First-principles data

Compound	Space group	Case	Theory	Density of states within about 0.4 eV of the Fermi level [states/eV per atom]
ZrSbSe	C2/m	-	DFT-HSE06	0.174
Ag<sub>12</sub>CuIn<sub>3</sub>	P4/mmm, no. 123	neutral silver vacancy defect (site 4 of 5), 32-atom host supercell	DFT (LDA)	0.312
Ta<sub>4</sub>W<sub>3</sub>Ir	Pmmm, no. 47	hafnium substituting for tantalum (next to 8 W), doped with 4.17% hafnium	optB88-vdW	0.547
Te<sub>3</sub>As<sub>4</sub>	C2/m, no. 12	neutral arsenic self-interstitial, 42-atom host supercell	rev-vdW-DF2	0.334